TlGaSSe, S-site As in a sheet, 25% As-doped by PBE (remark: doubtful) → E_vac − EF 5.80 eV
cubic ordered GaP₀.₅As₀.₅ (No. 216), neutral antisite P on the Ga sublattice (next to 4 P), 32-atom supercell, referenced to the pure elements by PBE (remark: doubtful: it includes the strain energy of another functional's geometry) → defect formation enthalpy ΔHf 2.66 eV
Na2TaNbO6 (R3) by SCAN (remark: doubtful: it includes the strain energy of another functional's geometry) → formation energy per atom -2.87 eV/atom
orthorhombic NbWSe₄ (No. 59) by PBE (remark: doubtful: it includes the strain energy of another functional's geometry) → formation energy per atom -0.67 eV/atom